DFT results

| compound | symmetry | theory | remark | highest-frequency Γ mode without LO–TO splitting [1/cm] |
|---|---|---|---|---|
| Mg4IrCu3 | P4/mmm | PET-MAD-S 1.6 (machine-learned potential) | without LO-TO splitting | 334 |